DFT results

- gas-phase reaction CH3CH(CH3)NCH2 → CH3CHCH3 + CH2N: a collision-limit estimate on CCSD(T)//PBE0-D3(BJ) with Lindemann falloff (remark: not checked against measurements) log10 of an upper bound on the rate constant in s⁻¹ (300 °C, in 100 Pa of N2) -8.1
- gas-phase reaction MoF5 → MoF4 + F: a collision-limit estimate on CCSD(T)//PBE0-D3(BJ) with Lindemann falloff (remark: not checked against measurements) log10 of an upper bound on the rate constant in s⁻¹ (300 °C, in 100 Pa of N2) -17.9
- gas-phase reaction CH3CH(CH3)CH3 → CH3C(CH3)CH3 + H: a collision-limit estimate on ωB97M(2)//PBE0-D3(BJ) with Lindemann falloff (remark: not checked against measurements) log10 of an upper bound on the rate constant in s⁻¹ (300 °C, in 100 Pa of N2) -19.3
- the gas-phase reaction Hf(CH3)2Cp2 → Hf(CH3)2Cp + Cp: a collision-limit estimate on r2SCAN-D4//PBE0-D3(BJ) with Lindemann falloff (remark: not checked against measurements) log10 of an upper bound on the rate constant in s⁻¹ (300 °C, in 100 Pa of N2) -15.7